Calculated properties

Mo2AsP (Pmc21), (010) surface, 12.8 Å film by LDA → density of states within about 0.2 eV of the Fermi level 0.607 states/eV per atom
rhombohedral Co1 Ir1 (R-3m, #166) by PBE (remark: not the ground state) → density of states within about 0.2 eV of the Fermi level 1.438 states/eV per atom, mean Fermi velocity 3.810 10⁵ m/s, spin polarisation near the Fermi level -12.84 %, largest spin moment on one atom 1.493 μB
hexagonal Au1 Pt1 (P-6m2, #187) by PBEsol → density of states within about 0.2 eV of the Fermi level 0.518 states/eV per atom, mean Fermi velocity 7.126 10⁵ m/s
tetragonal Ga1 Zr2 (I4/mcm, #140) by PBE → density of states within about 0.2 eV of the Fermi level 0.941 states/eV per atom
Au1 Pd1, (11-20)-oriented film, about 8 Å thick by PBEsol → density of states within about 0.2 eV of the Fermi level 0.935 states/eV per atom
tetragonal Co1 Ni1 Si4 (P4/nmm, #129), (100) surface, 3.8 Å film by PBE → density of states within about 0.2 eV of the Fermi level 0.510 states/eV per atom
W3GeSi5 (Fmm2), (010) surface, 6.9 Å film by r2SCAN → density of states within about 0.2 eV of the Fermi level 0.622 states/eV per atom
cubic Ni (Fm-3m, #225), (001) surface, 5.2 Å film by PBE → density of states within about 0.2 eV of the Fermi level 1.554 states/eV per atom, spin polarisation near the Fermi level -78.42 %, largest spin moment on one atom 0.755 μB
rhombohedral Cu1 Pt1 (R-3m, #166), (10-11) surface, 4.6 Å film by PBE → density of states within about 0.2 eV of the Fermi level 0.763 states/eV per atom
full-Heusler LiIrGa2, (110) surface, 8.5 Å film by LDA → density of states within about 0.2 eV of the Fermi level 0.400 states/eV per atom
hcp Ti, (11-20) surface, 7.3 Å film by PBEsol (remark: doubtful) → density of states within about 0.2 eV of the Fermi level 1.139 states/eV per atom
monoclinic Hf1 Se4 Ta1 (P2/m, #10) by LDA (VWN) → density of states within about 0.2 eV of the Fermi level 0.357 states/eV per atom